{"compound": "t-ZrO2(100) on top of tetragonal InGaAs2(100) [zincblende (110)]", "method": "r2SCAN+rVV10 with HSE06 band edges", "barrier height for holes going from ZrO2 to InGaAs2 [eV]": -3.15, "barrier height for electrons going from InGaAs2 to ZrO2 [eV]": 1.98}
{"compound": "orthorhombic MoO3(100) on top of cubic BP(110)", "method": "r2SCAN+rVV10 with HSE06 band edges", "barrier height for holes going from MoO3 to BP [eV]": -2.40, "barrier height for electrons going from BP to MoO3 [eV]": -1.15}
{"compound": "orthorhombic CaZrO3(010) on top of tetragonal Bi2OS2(001)", "method": "r2SCAN+rVV10 with HSE06 band edges", "barrier height for holes going from CaZrO3 to Bi2OS2 [eV]": -1.93, "barrier height for electrons going from Bi2OS2 to CaZrO3 [eV]": 2.76}
{"compound": "rhombohedral KHoS2(10-14) on top of monoclinic In6S7(100)", "method": "r2SCAN+rVV10 with HSE06 band edges", "remark": "4f levels left out", "barrier height for holes going from KHoS2 to In6S7 [eV]": -1.10, "barrier height for electrons going from In6S7 to KHoS2 [eV]": 1.37}
{"compound": "orthorhombic BaAu2P4(111) on top of anosovite-type Ta3N5(001)", "method": "r2SCAN+rVV10 with HSE06 band edges", "barrier height for holes going from BaAu2P4 to Ta3N5 [eV]": 1.26, "barrier height for electrons going from Ta3N5 to BaAu2P4 [eV]": -0.208}
{"compound": "rhombohedral RbLaSe2(10-11) on top of trigonal Pr2O3(0001), fit 3", "method": "r2SCAN+rVV10 with HSE06 band edges", "remark": "4f levels left out", "barrier height for holes going from RbLaSe2 to Pr2O3 [eV]": 1.56, "barrier height for electrons going from Pr2O3 to RbLaSe2 [eV]": -0.769}
{"compound": "monoclinic LaTaO4(100) on top of cubic SrTiO3(110)", "method": "r2SCAN+rVV10 with HSE06 band edges", "barrier height for holes going from LaTaO4 to SrTiO3 [eV]": -0.0491, "barrier height for electrons going from SrTiO3 to LaTaO4 [eV]": 1.61}
{"compound": "P-4m2 InGaP2(001) [zincblende (100)] on R-3m LaCuO2(01-12)", "method": "r2SCAN+rVV10 with HSE06 band edges", "barrier height for holes going from InGaP2 to LaCuO2 [eV]": 1.43, "barrier height for electrons going from LaCuO2 to InGaP2 [eV]": -0.608}